First-principles data

According to r2SCAN + transition-state theory, molecular N2 at an interstitial site in a-InGaZnO4 with a reduced density of 5.53 g/cm³ (averaged over sites bordering voids) (remark: a learned potential made the glass; not checked against measurements; a lower hop is often missed; one hop doesn't show how mobile it is) has a log10 of the hop frequency (s⁻¹) of N2 over its lowest migration barrier at 100 °C, q = 0 of -11.9, a log10 of the hop frequency (s⁻¹) of N2 over its lowest migration barrier at 250 °C, q = 0 of -5.3 and a log10 of the hop frequency (s⁻¹) of N2 over its lowest migration barrier at 400 °C, q = 0 of -1.7.